Computed values

Compound; Symmetry; Case; Theory; Remark; Result
monoclinic ZrO2; P21/c; Ga on Zr's site next to Ta on Zr's site, charge -1, spin 1/2, about C1 symmetry, nucleus: Zr with 7 O at 2.04 to 2.28 Å, 3.42 Å from the atom with the most spin; PBEsol on HSE06 geometries; not checked against measurements; quadrupole coupling eQVzz/h of ⁹¹Zr -21.3 MHz
ordered Hf0.5Zr0.5O2; No. 7; La–F complex (La(Zr)–F(O)), polar orthorhombic phase, Hf and Zr in alternate (001) planes, charge +1, spin 1/2, on the O site with 2 Hf and 1 Zr at a mean 2.11 Å, about C1 symmetry, nucleus: Zr with 7 O at 2.02 to 2.29 Å, 2.12 Å from the atom with the most spin; PBEsol on HSE06 geometries; a lower, rearranged state exists; "quadrupole coupling eQVzz/h of ⁹¹Zr 41.9 MHz; net spin on the atom (in its Voronoi cell) -0.009 electrons"